Calculated properties

* quartz (silica) [#154], Mg substitutional on Si paired with a Sn substitutional on Si, total spin moment of 1 μB in the -1 charge state and 0 μB in the -2 charge state, with a metastable structure in the -2 charge state: DD-r2SCAN (remark: one vibration describes it poorly; such values missed their lab check) Huang–Rhys factor S for relaxation in charge state -1 from the geometry of charge state -2 74, ħΩ (charge -1, -1/-2 configuration coordinate) 16 meV, Huang–Rhys factor S for relaxation in charge state -2 from the geometry of charge state -1 120, ħΩ (charge -2, -1/-2 configuration coordinate) 12 meV, PL band width W(0 K) for electron capture by the -1 state 0.55 eV, luminescence band width at 0 K for capture of a hole by the defect with charge -2 0.51 eV